Relaxed structures from a DFT study of an adatom of Ga on free-standing monolayer 2H-WS2

They can include metastable forms and reference structures, such as a clean host or a free molecule. Learned potentials proposed many of the starting structures, and made any amorphous part.

A slab (GaS72W36, charge -1), relaxed in HSE06:
109
Lattice="18.9535 0 0 -9.4768 16.4142 0 0 0 19" pbc="T T F"
S 0.038 1.846 6.856
S 3.153 1.823 6.955
S 6.316 1.825 6.957
S 9.478 1.822 6.959
S 12.644 1.823 6.96
S 15.796 1.827 6.966
S -1.582 4.533 6.966
S 1.576 4.554 6.955
S 4.735 4.558 6.955
S 7.892 4.558 6.955
S 11.052 4.559 6.957
S 14.202 4.564 6.952
S -3.159 7.293 6.952
S -0.002 7.291 6.951
S 3.159 7.292 6.957
S 6.314 7.292 6.955
S 9.474 7.293 6.954
S 12.634 7.297 6.954
S -4.738 10.031 6.953
S -1.578 10.031 6.955
S 1.581 10.032 6.958
S 4.738 10.033 6.959
S 7.895 10.027 6.957
S 11.058 10.028 6.954
S -6.319 12.767 6.952
S -3.158 12.767 6.955
S 0.005 12.769 6.957
S 3.164 12.769 6.962
S 6.321 12.774 6.96
S 9.474 12.753 6.952
S -7.922 15.513 6.966
S -4.742 15.503 6.951
S -1.578 15.503 6.958
S 1.584 15.505 6.962
S 4.742 15.504 6.95
S 7.901 15.501 6.966
W 3.157 0.001 8.507
W 6.313 -0.001 8.513
W 9.477 0.001 8.517
W 12.646 0 8.521
W -0.021 0.125 8.495
W -1.482 2.655 8.495
W 1.554 2.721 8.514
W 4.733 2.736 8.513
W 7.897 2.736 8.514
W 11.058 2.733 8.517
W 14.202 2.761 8.514
W 0 5.469 8.507
W 3.157 5.467 8.513
W 6.315 5.469 8.514
W 9.47 5.472 8.513
W 12.63 5.475 8.513
W 15.769 5.471 8.51
W -4.735 8.209 8.512
W -1.577 8.205 8.511
W 1.577 8.203 8.513
W 4.739 8.207 8.514
W 7.894 8.201 8.513
W 11.054 8.206 8.511
W -6.315 10.945 8.512
W -3.159 10.942 8.512
W 0 10.945 8.514
W 3.16 10.942 8.517
W 6.317 10.945 8.517
W 9.477 10.936 8.513
W -4.739 13.681 8.511
W -1.577 13.677 8.514
W 1.582 13.68 8.518
W 4.744 13.688 8.521
W 7.912 13.654 8.514
W 11.044 13.656 8.51
W 6.301 16.404 8.521
S -1.576 4.521 10.04
S -7.929 15.524 10.04
S 3.153 1.817 10.069
S 6.314 1.824 10.069
S 9.476 1.823 10.073
S 12.639 1.828 10.079
S 15.798 1.832 10.096
S 1.571 4.557 10.069
S 4.734 4.557 10.072
S 7.892 4.558 10.073
S 11.051 4.563 10.072
S 14.202 4.573 10.077
S -3.157 7.293 10.07
S -0.003 7.288 10.069
S 3.158 7.292 10.07
S 6.314 7.291 10.073
S 9.475 7.294 10.071
S 12.634 7.3 10.07
S -4.738 10.031 10.071
S -1.58 10.029 10.069
S 1.578 10.029 10.071
S 4.738 10.03 10.073
S 7.898 10.024 10.072
S 11.06 10.027 10.07
S 9.482 12.748 10.077
S -6.319 12.769 10.07
S -3.161 12.767 10.069
S 0 12.767 10.074
S 3.16 12.766 10.077
S 6.323 12.767 10.079
S -4.747 15.503 10.069
S -1.582 15.502 10.071
S 1.58 15.503 10.077
S 4.742 15.504 10.096
S 7.906 15.501 10.096
S 0.007 1.827 10.161
Ga 16.395 0.346 12.144

A slab (GaS72W36, charge +1), relaxed in rev-vdW-DF2:
109
Lattice="19.0394 0 0 -9.5197 16.4886 0 0 0 19" pbc="T T F"
S -0.003 1.835 6.92
S 3.171 1.836 6.897
S 6.346 1.834 6.887
S 9.521 1.833 6.887
S 12.696 1.836 6.896
S 15.871 1.835 6.92
S -1.587 4.576 6.92
S 1.589 4.581 6.9
S 4.76 4.582 6.891
S 7.933 4.581 6.886
S 11.106 4.582 6.89
S 14.278 4.582 6.899
S -3.176 7.324 6.898
S 0.002 7.324 6.899
S 3.175 7.328 6.891
S 6.347 7.329 6.886
S 9.519 7.328 6.885
S 12.691 7.328 6.891
S -4.761 10.075 6.888
S -1.586 10.072 6.891
S 1.588 10.075 6.889
S 4.761 10.076 6.886
S 7.933 10.076 6.886
S 11.105 10.075 6.886
S -6.348 12.823 6.888
S -3.174 12.823 6.887
S 0.002 12.824 6.887
S 3.176 12.824 6.888
S 6.348 12.824 6.89
S 9.518 12.823 6.891
S -7.938 15.572 6.897
S -4.764 15.574 6.89
S -1.586 15.573 6.886
S 1.592 15.575 6.89
S 4.766 15.573 6.897
S 7.934 15.57 6.899
W 3.172 0.001 8.471
W 6.347 0.001 8.462
W 9.52 0.001 8.462
W 12.696 0.001 8.47
W -1.586 2.749 8.496
W 7.934 2.75 8.462
W 1.598 2.759 8.48
W 4.764 2.75 8.467
W 11.103 2.75 8.467
W 14.269 2.76 8.479
W 0.015 5.5 8.481
W 3.181 5.5 8.472
W 6.349 5.498 8.463
W 9.518 5.498 8.463
W 12.686 5.5 8.471
W 15.851 5.5 8.48
W -1.587 8.243 8.472
W 1.591 8.247 8.469
W 4.763 8.245 8.463
W 7.933 8.244 8.461
W 11.103 8.245 8.463
W 14.275 8.246 8.468
W -3.174 10.992 8.463
W 0.002 10.992 8.463
W 3.175 10.992 8.463
W 6.347 10.99 8.463
W 9.518 10.989 8.463
W 12.691 10.991 8.463
W -4.76 13.739 8.462
W -1.586 13.74 8.461
W 1.589 13.74 8.462
W 4.761 13.736 8.467
W 7.934 13.733 8.471
W 11.106 13.735 8.467
W 6.352 16.474 8.479
W 9.516 16.474 8.48
S 3.188 1.832 10.048
S 6.352 1.832 10.039
S 9.516 1.832 10.038
S 12.68 1.832 10.047
S 4.77 4.583 10.043
S 7.933 4.581 10.038
S 11.097 4.583 10.042
S -3.18 7.34 10.048
S 0.007 7.34 10.048
S 3.181 7.335 10.043
S 6.349 7.33 10.038
S 9.517 7.329 10.038
S 12.685 7.335 10.043
S -4.762 10.08 10.04
S -1.586 10.08 10.04
S 1.589 10.081 10.04
S 4.761 10.076 10.039
S 7.933 10.073 10.038
S 11.105 10.075 10.038
S -6.344 12.82 10.039
S -3.172 12.825 10.037
S 0.001 12.825 10.037
S 3.172 12.821 10.039
S 6.345 12.815 10.043
S 9.522 12.814 10.043
S -7.926 15.56 10.048
S -4.756 15.57 10.039
S -1.586 15.572 10.036
S 1.585 15.571 10.039
S 4.754 15.561 10.047
S 0.028 1.816 10.057
S 15.839 1.817 10.056
S -1.587 4.612 10.056
S 1.605 4.59 10.058
S 14.261 4.59 10.057
S 7.934 15.552 10.057
Ga -1.584 2.748 12.115

A slab (GaS72W36, net moment 1 μB), relaxed in rev-vdW-DF2:
109
Lattice="19.0394 0 0 -9.5197 16.4886 0 0 0 19" pbc="T T F"
S 0.005 1.829 6.896
S 3.171 1.837 6.879
S 6.343 1.835 6.884
S 9.517 1.835 6.878
S 12.688 1.832 6.88
S 15.869 1.83 6.893
S -1.59 4.58 6.884
S 1.586 4.574 6.892
S 4.757 4.579 6.886
S 7.931 4.582 6.88
S 11.102 4.583 6.878
S 14.278 4.584 6.879
S -3.175 7.329 6.88
S 0 7.326 6.884
S 3.171 7.326 6.886
S 6.346 7.328 6.886
S 9.518 7.329 6.88
S 12.689 7.33 6.877
S -4.763 10.077 6.879
S -1.587 10.077 6.88
S 1.586 10.077 6.882
S 4.761 10.08 6.886
S 7.932 10.08 6.886
S 11.102 10.078 6.883
S -6.355 12.822 6.883
S -3.18 12.829 6.886
S 0 12.825 6.88
S 3.176 12.826 6.883
S 6.352 12.829 6.891
S 9.514 12.825 6.878
S -7.937 15.576 6.902
S -4.761 15.582 6.883
S -1.588 15.575 6.879
S 1.586 15.574 6.88
S 4.759 15.576 6.883
S 7.938 15.572 6.895
W 3.185 0.024 8.461
W 6.349 0.003 8.458
W 9.518 0.004 8.455
W 12.689 0.002 8.458
W 19.034 0.004 8.479
W 1.598 2.739 8.474
W 4.756 2.748 8.465
W 11.103 2.75 8.454
W -1.583 2.756 8.463
W 7.935 2.751 8.457
W 14.268 2.755 8.457
W -0.006 5.496 8.464
W 3.173 5.495 8.464
W 6.347 5.494 8.459
W 9.518 5.497 8.456
W 12.69 5.499 8.454
W 15.862 5.499 8.458
W -1.587 8.245 8.457
W 1.584 8.245 8.46
W 4.758 8.245 8.46
W 7.936 8.246 8.459
W 11.105 8.243 8.457
W 14.275 8.244 8.455
W -3.174 10.99 8.455
W -0.002 10.994 8.457
W 3.172 10.995 8.459
W 6.348 10.994 8.463
W 9.517 10.996 8.465
W 12.692 10.99 8.458
W -4.773 13.748 8.459
W -1.585 13.743 8.456
W 1.586 13.741 8.457
W 4.758 13.747 8.463
W 7.947 13.736 8.473
W 11.092 13.719 8.461
W 6.341 16.482 8.463
S 6.352 1.833 10.036
S 9.519 1.835 10.033
S 12.685 1.834 10.032
S 15.856 1.838 10.032
S -1.595 4.589 10.042
S 1.588 4.585 10.043
S 4.761 4.582 10.04
S 7.935 4.581 10.034
S 11.103 4.582 10.032
S 14.274 4.587 10.033
S -3.177 7.331 10.032
S -0.003 7.331 10.037
S 3.171 7.33 10.036
S 6.347 7.328 10.032
S 9.52 7.327 10.034
S 12.69 7.328 10.032
S -4.76 10.075 10.033
S -1.588 10.077 10.033
S 1.583 10.079 10.035
S 4.758 10.078 10.035
S 7.932 10.075 10.039
S 11.108 10.072 10.036
S -6.349 12.816 10.035
S -3.178 12.827 10.026
S -0.001 12.825 10.033
S 3.17 12.826 10.036
S 6.343 12.822 10.042
S -7.915 15.562 10.048
S -4.753 15.58 10.035
S -1.585 15.574 10.033
S 1.583 15.575 10.032
S 4.748 15.576 10.042
S 3.179 1.835 10.059
S 0.002 1.85 10.057
S 9.52 12.819 10.058
S 7.919 15.563 10.054
Ga -9.308 16.369 12.123

A slab (GaS72W36, charge -1), relaxed in r2SCAN+rVV10:
109
Lattice="19.0199 0 0 -9.5099 16.4717 0 0 0 19" pbc="T T F"
S 7.925 15.53 6.913
S -0.002 1.829 6.984
S 3.179 1.835 6.966
S 6.342 1.827 6.968
S 9.508 1.827 6.969
S 12.671 1.835 6.967
S 15.852 1.829 6.984
S -1.585 4.57 6.97
S 1.579 4.566 6.979
S 4.758 4.576 6.972
S 7.925 4.574 6.966
S 11.092 4.576 6.972
S 14.271 4.566 6.979
S -3.17 7.313 6.977
S 0 7.313 6.977
S 3.168 7.319 6.974
S 6.342 7.322 6.968
S 9.508 7.322 6.969
S 12.682 7.319 6.974
S -4.753 10.061 6.976
S -1.585 10.055 6.972
S 1.583 10.061 6.976
S 4.758 10.061 6.973
S 7.925 10.066 6.972
S 11.092 10.061 6.973
S -6.343 12.81 6.97
S -3.169 12.806 6.971
S -0.001 12.806 6.971
S 3.173 12.81 6.97
S 6.342 12.814 6.971
S 9.508 12.814 6.971
S -7.943 15.563 6.981
S -4.759 15.552 6.973
S -1.585 15.552 6.97
S 1.589 15.552 6.973
S 4.773 15.563 6.981
W 3.176 0.017 8.533
W 12.674 0.017 8.533
W 1.61 2.735 8.534
W 4.76 2.745 8.533
W 7.925 2.745 8.531
W 11.09 2.745 8.533
W 14.241 2.735 8.534
W -1.585 2.761 8.547
W -3.163 5.48 8.544
W -0.007 5.481 8.544
W 3.17 5.49 8.537
W 6.349 5.493 8.532
W 9.501 5.492 8.533
W 12.68 5.491 8.538
W -1.585 8.23 8.541
W 1.586 8.231 8.538
W 4.756 8.228 8.534
W 7.925 8.233 8.533
W 11.094 8.228 8.535
W 14.263 8.231 8.539
W -3.162 10.976 8.536
W -0.008 10.976 8.536
W 3.174 10.981 8.534
W 6.341 10.982 8.534
W 9.509 10.982 8.534
W 12.676 10.981 8.535
W -4.756 13.716 8.533
W -1.585 13.723 8.534
W 1.586 13.716 8.533
W 4.756 13.724 8.532
W 7.925 13.743 8.537
W 11.093 13.724 8.532
W 6.421 16.44 8.529
W 9.428 16.44 8.529
W -3.171 16.466 8.532
W 0.001 16.466 8.533
S 0.011 1.82 10.122
S 3.189 1.833 10.104
S 6.345 1.827 10.095
S 9.506 1.827 10.095
S 12.662 1.833 10.105
S 15.839 1.82 10.123
S -1.585 4.576 10.126
S 1.589 4.567 10.103
S 4.765 4.574 10.096
S 7.925 4.573 10.098
S 11.085 4.574 10.097
S 14.261 4.567 10.103
S -3.172 7.32 10.108
S 0.002 7.32 10.108
S 3.171 7.319 10.1
S 6.343 7.322 10.099
S 9.507 7.322 10.099
S 12.679 7.319 10.1
S -4.754 10.065 10.097
S -1.585 10.061 10.104
S 1.585 10.064 10.096
S 4.758 10.062 10.095
S 7.925 10.066 10.096
S 11.092 10.062 10.095
S -6.344 12.812 10.096
S -3.169 12.809 10.098
S -0.001 12.809 10.098
S 3.174 12.811 10.096
S 6.338 12.814 10.098
S 9.512 12.814 10.098
S -7.946 15.561 10.08
S -4.758 15.552 10.093
S -1.585 15.553 10.096
S 1.588 15.552 10.093
S 4.777 15.561 10.08
S 7.925 15.544 10.16
Ga 17.436 2.279 12.087

A slab (GaS72W36, charge -1), relaxed in rev-vdW-DF2:
109
Lattice="19.0394 0 0 -9.5197 16.4886 0 0 0 19" pbc="T T F"
S -0.003 1.831 6.917
S 3.178 1.842 6.903
S 6.348 1.835 6.904
S 9.519 1.835 6.904
S 12.689 1.842 6.904
S 15.87 1.831 6.917
S -1.586 4.576 6.897
S 1.577 4.581 6.913
S 4.763 4.583 6.906
S 7.933 4.583 6.9
S 11.103 4.583 6.906
S 14.29 4.581 6.914
S -3.172 7.326 6.912
S -0.001 7.326 6.912
S 3.172 7.332 6.909
S 6.349 7.333 6.906
S 9.518 7.333 6.906
S 12.695 7.332 6.909
S -4.757 10.074 6.912
S -1.586 10.074 6.906
S 1.585 10.074 6.912
S 4.764 10.078 6.912
S 7.933 10.078 6.907
S 11.102 10.078 6.911
S -6.349 12.828 6.908
S -3.172 12.825 6.908
S -0.001 12.825 6.908
S 3.176 12.828 6.908
S 6.352 12.833 6.911
S 9.515 12.833 6.91
S -7.947 15.577 6.911
S -4.764 15.575 6.911
S -1.586 15.573 6.904
S 1.591 15.575 6.911
S 4.775 15.577 6.911
S 7.933 15.559 6.856
W 3.168 0.017 8.482
W 6.351 0.001 8.482
W 9.516 0.001 8.482
W 12.698 0.017 8.482
W 1.603 2.75 8.48
W 14.264 2.749 8.48
W -1.586 2.767 8.494
W 4.764 2.751 8.481
W 7.933 2.754 8.48
W 11.103 2.751 8.481
W -3.154 5.489 8.492
W -0.018 5.489 8.492
W 3.176 5.5 8.485
W 6.354 5.498 8.481
W 9.513 5.498 8.481
W 12.691 5.5 8.485
W -1.586 8.248 8.489
W 1.587 8.241 8.487
W 4.761 8.242 8.484
W 7.933 8.247 8.484
W 11.106 8.242 8.484
W 14.279 8.241 8.487
W -6.348 10.996 8.485
W -3.166 10.991 8.486
W -0.006 10.991 8.486
W 3.175 10.996 8.485
W 6.354 10.995 8.485
W 9.513 10.995 8.485
W -7.935 13.742 8.484
W -4.76 13.738 8.483
W -1.586 13.743 8.484
W 1.588 13.738 8.484
W 4.763 13.742 8.484
W 7.933 13.769 8.49
W 6.409 16.458 8.479
W 9.458 16.458 8.478
S 0.007 1.822 10.078
S 3.184 1.841 10.063
S 6.35 1.836 10.058
S 9.517 1.836 10.058
S 12.682 1.841 10.063
S 15.86 1.821 10.079
S -1.586 4.578 10.093
S 1.586 4.579 10.063
S 4.768 4.581 10.059
S 7.933 4.582 10.062
S 11.099 4.581 10.059
S 14.281 4.58 10.063
S -3.173 7.332 10.07
S 0 7.331 10.07
S 3.174 7.33 10.062
S 6.35 7.331 10.061
S 9.517 7.331 10.061
S 12.692 7.331 10.062
S -4.758 10.077 10.059
S -1.586 10.078 10.068
S 1.586 10.077 10.06
S 4.764 10.077 10.058
S 7.934 10.077 10.063
S 11.102 10.077 10.058
S -6.349 12.829 10.059
S -3.171 12.827 10.061
S -0.002 12.827 10.061
S 3.176 12.829 10.06
S 6.347 12.832 10.064
S 9.52 12.832 10.064
S -7.951 15.577 10.052
S -4.763 15.576 10.054
S -1.586 15.574 10.062
S 1.59 15.576 10.054
S 4.779 15.577 10.052
S 7.934 15.579 10.12
Ga 17.456 2.186 12.144
